{"compound": "gaseous Si(OMe)3", "system": "name: trimethoxosilicon", "method": "B2GP-PLYP-D3(BJ)//ωB97X-D3(BJ)", "remark": "not checked against measurements", "first vertical ionization energy [eV]": 7.57, "adiabatic ionization energy (AIE) [eV]": 5.98, "EA (vertical) [eV]": 0.42, "adiabatic electron affinity (AEA) [eV]": 1.30, "E(neutral) − E(anion) at the anion's equilibrium geometry [eV]": 2.20}